DFT results

NiSb2 in Pnnm, (010) surface, 6.4 Å film by PBE => E_surf 0.84 J m⁻²
Na3LiNb4N8 in R-3m by PBEsol => ρ 5.069 g/cc, average nearest-neighbor distance ⟨dNN⟩ 2.181 Å, a 6.200 Å, unit-cell parameter c 16.52 Å, average nearest-neighbor distance around Na (CN = 6) 2.444 Å, average nearest-neighbor distance around Li (CN = 6) 2.433 Å
Hf3ZrSi4Se2S2 in I4mm by PBEsol => ρ 7.804 g/cc, average nearest-neighbor distance ⟨dNN⟩ 2.614 Å, a 4.982 Å, unit-cell parameter c 16.48 Å, average nearest-neighbor distance around Zr (CN = 9) 2.741 Å, average nearest-neighbor distance around Hf (CN = 9) 2.757 Å
Cd2AsCl in P3m1, (11-20) surface, 4.4 Å film by WC => electron affinity χ 3.82 eV
W₄S₅Te₃ in Cm, Ta on the W site (next to 5 S and 1 Te), 1 in 8 by rev-vdW-DF2 => calculated largest gap near EF 0.498 eV, calculated occupied-unoccupied gap 0.000 eV
zinc-blende SiGe, (110) surface plane, 3.9 Å film, hydrogen-capped by HSEsol => calculated electronic band gap 2.85 eV [measured: Si0.5Ge0.5 (alloy, amorphous): optical gap = 1.43 eV (film, hydrogenated a-Si,Ge:H, about 50 at.% Ge, magnetron sputtered, Tauc plot)]
TaW₂Si₆ in C2/m, (100) surface plane, 15.8 Å film by r2SCAN => E_surf 2.43 J m⁻²
tetragonal ZrAl₃, (100) surface plane, 4.0 Å film by r2SCAN+D3(BJ) => average DOS within approximately ±0.2 eV of the Fermi level 0.570 states/eV per atom